First-principles data

DFT (r2SCAN) gives a freestanding (10-10) thin film (t = 0.94 nm) of Ru (space group P6_3/mmc) (8 atomic layers, both faces Ru-terminated and cut 0.78 Å above the next layer, 300 K, current along [0001]) (remark: not checked against measurements; magnetic here, unlike the bulk, perhaps spuriously; functionals differ widely on its moments) a ballistic conductance per width (Fermi level shifted by -0.2 eV) of 13.5 G₀/nm, a ballistic conductance per width (Fermi level shifted by -0.1 eV) of 13.4 G₀/nm, a ballistic conductance per width (Fermi level shifted by +0.1 eV) of 15.2 G₀/nm and a ballistic conductance per width (Fermi level shifted by +0.2 eV) of 16.1 G₀/nm.
DFT (r2SCAN) predicts that a free-standing 1.2 nm thick (100) film of Al (space group Fm-3m) (6 atomic layers, 300 K, current along [001]) (remark: not checked against measurements) has a ballistic conductance per width of 21.9 G₀/nm, a ballistic conductance per cross-sectional area of 1.42 ×10¹⁵ S/m², a ratio to the bulk's ballistic conductance per area of 0.963 and a ratio to the bulk's conductivity (at the same constant relaxation time) of 0.920.
PBEsol on rescaled r2SCAN geometries gives a free-standing 1.77 nm thick (10-10) film of WC (space group P-6m2) (14 atomic layers, unlike faces with the top one C-terminated, 300 K, current along [1-210]) (remark: not checked against measurements; functionals differ widely on its moments) a ballistic conductance per width of 13.6 G₀/nm, a ballistic conductance per cross-sectional area of 0.599 ×10¹⁵ S/m², a ratio to the bulk's ballistic conductance per area of 1.97 and a ratio to the bulk's conductivity (at the same constant relaxation time) of 1.96.
PBEsol on rescaled r2SCAN geometries predicts that a free-standing 4.95 nm thick (111) film of Al3Sc (space group Pm-3m) (21 atomic layers, 300 K, current along [10-1]) (remark: not checked against measurements) has a ballistic conductance per width of 26.2 G₀/nm, a ballistic conductance per cross-sectional area of 0.412 ×10¹⁵ S/m², a ratio to the bulk's ballistic conductance per area of 0.714 and a ratio to the bulk's conductivity (at the same constant relaxation time) of 0.531.
RPBE on rescaled r2SCAN geometries predicts that a freestanding (100) thin film (t = 0.24 nm) of PtAl (space group P2_13) (2 atomic layers, both faces Al/Pt-terminated and cut 0.92 Å above the next Al/Pt layer, 300 K, current along the less conductive in-plane <100> axis) (remark: not checked against measurements) has a ballistic conductance per width of 4.01 G₀/nm, a ballistic conductance per cross-sectional area of 1.26 ×10¹⁵ S/m², a ratio to the bulk's ballistic conductance per area of 5.42 and a ratio to the bulk's conductivity (at the same constant relaxation time) of 10.5.
DFT (r2SCAN) predicts that a free-standing 0.62 nm thick (111) film of NiSi2 (space group Fm-3m) (6 atomic layers, both faces Si-terminated and cut 0.78 Å above the next Ni layer, with 8 N atoms/nm² adsorbed in an ordered layer on the top face, 300 K, current along [1-21]) (remark: not checked against measurements; the adsorbed layer is unstable against desorbing as molecules) has a ballistic conductance per width of 4.28 G₀/nm, a ballistic conductance per cross-sectional area of 0.533 ×10¹⁵ S/m², a ratio to the bulk's ballistic conductance per area of 0.933 and a ratio to the bulk's conductivity (at the same constant relaxation time) of 0.756.
DFT (r2SCAN) gives a freestanding (10-10) thin film (t = 1.12 nm) of MoP (space group P-6m2) (8 atomic layers, unlike faces with the top one P-terminated, with 9.7 Cl atoms/nm² adsorbed in an ordered layer on the top face, 300 K, current along [0001]) (remark: not checked against measurements; the adsorbed atoms are so close that they probably repel and overlap) a ballistic conductance per width (Fermi level shifted by -0.2 eV) of 9.47 G₀/nm, a ballistic conductance per width (Fermi level shifted by -0.1 eV) of 7.16 G₀/nm, a ballistic conductance per width (Fermi level shifted by +0.1 eV) of 7.31 G₀/nm and a ballistic conductance per width (Fermi level shifted by +0.2 eV) of 7.79 G₀/nm.
DFT (r2SCAN) gives a freestanding (111) thin film (t = 2.28 nm) of Mo (space group Im-3m) (25 atomic layers, 300 K, current along [10-1]) (remark: not checked against measurements) a ballistic conductance per width of 14.1 G₀/nm, a ballistic conductance per cross-sectional area of 0.479 ×10¹⁵ S/m², a ratio to the bulk's ballistic conductance per area of 0.416 and a ratio to the bulk's conductivity (at the same constant relaxation time) of 0.162.
DFT (r2SCAN) predicts that a free-standing 1.13 nm thick (110) film of CoSi2 (space group Fm-3m) (6 atomic layers, 300 K, current along [001]) (remark: not checked against measurements) has a ballistic conductance per width of 5.46 G₀/nm, a ballistic conductance per cross-sectional area of 0.375 ×10¹⁵ S/m², a ratio to the bulk's ballistic conductance per area of 0.474 and a ratio to the bulk's conductivity (at the same constant relaxation time) of 0.212.
PBEsol + non-self-consistent spin-orbit coupling on rescaled r2SCAN geometries predicts that a freestanding (111) thin film (t = 0.67 nm) of Ir (space group Fm-3m) (3 atomic layers, with 7.8 Cl atoms/nm² adsorbed in an ordered layer on the top face, 300 K, current along [10-1]) (remark: not checked against measurements; the adsorbed atoms are so close that they probably repel and overlap) has a ballistic conductance per width of 12.1 G₀/nm, a ballistic conductance per cross-sectional area of 1.41 ×10¹⁵ S/m², a ratio to the bulk's ballistic conductance per area of 0.728, a ratio to the bulk's conductivity (at the same constant relaxation time) of 0.445 and a ratio to the clean film's ballistic conductance (along the same crystal direction) of 0.699.
RPBE on rescaled r2SCAN geometries predicts that a freestanding (111) thin film (t = 1.1 nm) of Rh (space group Fm-3m) (5 atomic layers, with 8 F atoms/nm² adsorbed in an ordered layer on the top face, 300 K, current along [1-21]) (remark: not checked against measurements) has a ballistic conductance per width of 20.9 G₀/nm, a ballistic conductance per cross-sectional area of 1.45 ×10¹⁵ S/m², a ratio to the bulk's ballistic conductance per area of 0.644 and a ratio to the bulk's conductivity (at the same constant relaxation time) of 0.484.
PBEsol on rescaled r2SCAN geometries predicts that a freestanding (110) thin film (t = 0.7 nm) of Ta (space group Im-3m) (3 atomic layers, with 6.5 N atoms/nm² adsorbed in an ordered layer on the top face, 300 K, current along [001]) (remark: not checked against measurements) has a ballistic conductance per width of 9.56 G₀/nm, a ballistic conductance per cross-sectional area of 1.06 ×10¹⁵ S/m², a ratio to the bulk's ballistic conductance per area of 0.575, a ratio to the bulk's conductivity (at the same constant relaxation time) of 0.429 and a ratio to the clean film's ballistic conductance (along the same crystal direction) of 0.558.
PBEsol on rescaled r2SCAN geometries predicts that a freestanding (111) thin film (t = 3.92 nm) of Cu (space group Fm-3m) (19 atomic layers, 300 K, current along [10-1]) (remark: not checked against measurements) has a ballistic conductance per width of 59.0 G₀/nm, a ballistic conductance per cross-sectional area of 1.17 ×10¹⁵ S/m², a ratio to the bulk's ballistic conductance per area of 0.989 and a ratio to the bulk's conductivity (at the same constant relaxation time) of 0.931.
RPBE on rescaled PBEsol geometries predicts that a freestanding (110) thin film (t = 1.11 nm) of Pt (space group Fm-3m) (8 atomic layers, 300 K, current along [001]) (remark: not checked against measurements) has a ballistic conductance per width of 22.6 G₀/nm, a ballistic conductance per cross-sectional area of 1.55 ×10¹⁵ S/m², a ratio to the bulk's ballistic conductance per area of 0.754 and a ratio to the bulk's conductivity (at the same constant relaxation time) of 0.543.
RPBE on rescaled r2SCAN geometries gives a freestanding (110) thin film (t = 0.63 nm) of RuAl (space group Pm-3m) (3 atomic layers, 300 K, current along [001]) (remark: not checked against measurements) a ballistic conductance per width (Fermi level shifted by -0.2 eV) of 9.64 G₀/nm, a ballistic conductance per width (Fermi level shifted by -0.1 eV) of 8.63 G₀/nm, a ballistic conductance per width (Fermi level shifted by +0.1 eV) of 8.84 G₀/nm and a ballistic conductance per width (Fermi level shifted by +0.2 eV) of 7.36 G₀/nm.
RPBE on rescaled r2SCAN geometries gives a freestanding (001) thin film (t = 0.78 nm) of MoSi2 (space group I4/mmm) (6 atomic layers, both faces Si-terminated and cut 1.29 Å above the next Mo layer, with 9.7 H atoms/nm² adsorbed in an ordered layer on the top face, 300 K, current along [010]) (remark: not checked against measurements) a ballistic conductance per width of 7.04 G₀/nm, a ballistic conductance per cross-sectional area of 0.692 ×10¹⁵ S/m², a ratio to the bulk's ballistic conductance per area of 6.20 and a ratio to the bulk's conductivity (at the same constant relaxation time) of 3.64.
DFT (r2SCAN) gives a freestanding (110) thin film (t = 0.67 nm) of W (space group Im-3m) (3 atomic layers, with 7 F atoms/nm² adsorbed in an ordered layer on the top face, 300 K, current along [1-1-1]) (remark: not checked against measurements) a ballistic conductance per width of 8.20 G₀/nm, a ballistic conductance per cross-sectional area of 0.944 ×10¹⁵ S/m², a ratio to the bulk's ballistic conductance per area of 1.13, a ratio to the bulk's conductivity (at the same constant relaxation time) of 0.692 and a ratio to the clean film's ballistic conductance (along the same crystal direction) of 0.703.
RPBE on rescaled r2SCAN geometries gives a freestanding (001) thin film (t = 1.77 nm) of NbAs (space group I4_1md) (12 atomic layers, unlike faces with the top one Nb-terminated, with 8.3 N atoms/nm² adsorbed in an ordered layer on the top face, 300 K, current along the more conductive in-plane <100> axis) (remark: not checked against measurements) a ballistic conductance per width (Fermi level shifted by -0.2 eV) of 9.37 G₀/nm, a ballistic conductance per width (Fermi level shifted by -0.1 eV) of 9.02 G₀/nm, a ballistic conductance per width (Fermi level shifted by +0.1 eV) of 5.22 G₀/nm and a ballistic conductance per width (Fermi level shifted by +0.2 eV) of 4.61 G₀/nm.
DFT (r2SCAN) predicts that a freestanding (110) thin film (t = 2.27 nm) of WSi2 (space group I4/mmm) (10 atomic layers, 300 K, current along [1-10]) (remark: not checked against measurements) has a ballistic conductance per width of 8.12 G₀/nm, a ballistic conductance per cross-sectional area of 0.277 ×10¹⁵ S/m², a ratio to the bulk's ballistic conductance per area of 2.11 and a ratio to the bulk's conductivity (at the same constant relaxation time) of 1.06.
PBEsol + non-self-consistent spin-orbit coupling on rescaled r2SCAN geometries predicts that a freestanding (110) thin film (t = 0.62 nm) of RuSi (space group Pm-3m) (3 atomic layers, 300 K, current along [1-10]) (remark: not checked against measurements) has a ballistic conductance per width (Fermi level shifted by -0.2 eV) of 6.81 G₀/nm, a ballistic conductance per width (Fermi level shifted by -0.1 eV) of 6.65 G₀/nm, a ballistic conductance per width (Fermi level shifted by +0.1 eV) of 5.74 G₀/nm and a ballistic conductance per width (Fermi level shifted by +0.2 eV) of 5.11 G₀/nm.
PBEsol on rescaled r2SCAN geometries predicts that a freestanding (0001) thin film (t = 0.88 nm) of NbSi2 (space group P6_222) (4 atomic layers, 300 K, current along [10-10]) (remark: not checked against measurements) has a ballistic conductance per width of 6.87 G₀/nm, a ballistic conductance per cross-sectional area of 0.609 ×10¹⁵ S/m², a ratio to the bulk's ballistic conductance per area of 1.75 and a ratio to the bulk's conductivity (at the same constant relaxation time) of 1.53.
PBEsol on rescaled r2SCAN geometries gives a freestanding (100) thin film (t = 0.69 nm) of TaAs (space group I4_1md) (4 atomic layers, 300 K, current along [001]) (remark: not checked against measurements; very sensitive to the Fermi level) a ballistic conductance per width of 1.15 G₀/nm, a ballistic conductance per cross-sectional area of 0.131 ×10¹⁵ S/m², a ratio to the bulk's ballistic conductance per area of 6.84 and a ratio to the bulk's conductivity (at the same constant relaxation time) of 4.46.
PBEsol + non-self-consistent spin-orbit coupling on rescaled r2SCAN geometries gives a free-standing 3.01 nm thick (111) film of RhAl (space group Pm-3m) (35 atomic layers, both faces Al-terminated, 300 K, current along [1-21]) (remark: not checked against measurements) a ballistic conductance per width of 14.8 G₀/nm, a ballistic conductance per cross-sectional area of 0.381 ×10¹⁵ S/m², a ratio to the bulk's ballistic conductance per area of 0.873 and a ratio to the bulk's conductivity (at the same constant relaxation time) of 0.681.
RPBE on rescaled PBEsol geometries predicts that a freestanding (0001) thin film (t = 1.78 nm) of Co (space group P6_3/mmc) (9 atomic layers, 300 K, current along [1-100]) (remark: not checked against measurements) has a ballistic conductance per width of 25.1 G₀/nm, a ballistic conductance per cross-sectional area of 1.06 ×10¹⁵ S/m², a ratio to the bulk's ballistic conductance per area of 1.03, a ratio to the bulk's conductivity (at the same constant relaxation time) of 1.07 and a share of the ballistic conductance in the majority spin channel of 44 %.
RPBE on rescaled r2SCAN geometries predicts that a freestanding (100) thin film (t = 2.33 nm) of TiN (space group Fm-3m) (11 atomic layers, 300 K, current along [001]) (remark: not checked against measurements) has a ballistic conductance per width (Fermi level shifted by -0.2 eV) of 30.8 G₀/nm, a ballistic conductance per width (Fermi level shifted by -0.1 eV) of 32.1 G₀/nm, a ballistic conductance per width (Fermi level shifted by +0.1 eV) of 33.4 G₀/nm and a ballistic conductance per width (Fermi level shifted by +0.2 eV) of 34.6 G₀/nm.
r2SCAN on rescaled PBEsol geometries predicts that a free-standing 1.8 nm thick (110) film of CoAl (space group Pm-3m) (9 atomic layers, 300 K, current along [001]) (remark: not checked against measurements) has a ballistic conductance per width (Fermi level shifted by -0.2 eV) of 13.9 G₀/nm, a ballistic conductance per width (Fermi level shifted by -0.1 eV) of 13.0 G₀/nm, a ballistic conductance per width (Fermi level shifted by +0.1 eV) of 12.9 G₀/nm and a ballistic conductance per width (Fermi level shifted by +0.2 eV) of 14.2 G₀/nm.
DFT (r2SCAN) gives a free-standing 0.44 nm thick (100) film of CoSi (space group P213) (8 atomic layers, both faces Co/Si-terminated and cut 1.32 Å above the next Co/Si layer, 300 K, current along the more conductive in-plane <100> axis) (remark: not checked against measurements; magnetic here, unlike the bulk, perhaps spuriously; functionals differ widely on its moments) a ballistic conductance per width of 1.52 G₀/nm, a ballistic conductance per cross-sectional area of 0.269 ×10¹⁵ S/m², a ratio to the bulk's ballistic conductance per area of 4.10, a ratio to the bulk's conductivity (at the same constant relaxation time) of 7.40 and a share of the ballistic conductance in the majority spin channel of 59 %.
RPBE on rescaled r2SCAN geometries predicts that a freestanding (100) thin film (t = 0.49 nm) of Ni2Si (space group Pnma) (12 atomic layers, both faces Ni-terminated and cut 0.63 Å above the next Ni layer, 300 K, current along [001]) (remark: not checked against measurements) has a ballistic conductance per width (Fermi level shifted by -0.2 eV) of 5.19 G₀/nm, a ballistic conductance per width (Fermi level shifted by -0.1 eV) of 4.30 G₀/nm, a ballistic conductance per width (Fermi level shifted by +0.1 eV) of 4.16 G₀/nm and a ballistic conductance per width (Fermi level shifted by +0.2 eV) of 4.16 G₀/nm.
PBEsol on rescaled r2SCAN geometries gives a free-standing 0.56 nm thick (001) film of NiSi (space group Pnma) (8 atomic layers, both faces Si-terminated and cut 0.59 Å above the next Ni layer, 300 K, current along [100]) (remark: not checked against measurements; a slightly lower magnetic state may exist) a ballistic conductance per width (Fermi level shifted by -0.2 eV) of 3.84 G₀/nm, a ballistic conductance per width (Fermi level shifted by -0.1 eV) of 4.33 G₀/nm, a ballistic conductance per width (Fermi level shifted by +0.1 eV) of 5.38 G₀/nm and a ballistic conductance per width (Fermi level shifted by +0.2 eV) of 5.93 G₀/nm.
PBEsol on rescaled r2SCAN geometries predicts that a free-standing 0.32 nm thick (001) film of RhSi (space group Pnma) (4 atomic layers, both faces Si-terminated and cut 0.93 Å above the next Rh layer, 300 K, current along [100]) (remark: not checked against measurements; the relaxation wasn't fully converged; functionals differ widely on its moments) has a ballistic conductance per width of 5.07 G₀/nm, a ballistic conductance per cross-sectional area of 1.24 ×10¹⁵ S/m², a ratio to the bulk's ballistic conductance per area of 10.4 and a ratio to the bulk's conductivity (at the same constant relaxation time) of 15.1.
RPBE on rescaled r2SCAN geometries gives a freestanding (110) thin film (t = 1.82 nm) of NiAl (space group Pm-3m) (9 atomic layers, with 8.6 N atoms/nm² adsorbed in an ordered layer on the top face, 300 K, current along [001]) (remark: not checked against measurements) a ballistic conductance per width (Fermi level shifted by -0.2 eV) of 19.4 G₀/nm, a ballistic conductance per width (Fermi level shifted by -0.1 eV) of 18.4 G₀/nm, a ballistic conductance per width (Fermi level shifted by +0.1 eV) of 17.9 G₀/nm and a ballistic conductance per width (Fermi level shifted by +0.2 eV) of 17.8 G₀/nm.